Simulation summary

With HSE06, we obtain for a Pt substitutional on Ta in pyrochlore calcium pyrotantalate (1-in-8 replacement) (remark: doubtful: it includes the strain energy of another functional's geometry) a ΔE_sub of 10.29 eV.
With SevenNet-l3i5 (machine-learned potential), we obtain for a Se substitutional on Br (next to 3 Mn) in MnFeBr4 (R-3m) (1-in-16 replacement) (remark: doubtful: it includes the strain energy of another functional's geometry) a ΔE_sub of 1.14 eV.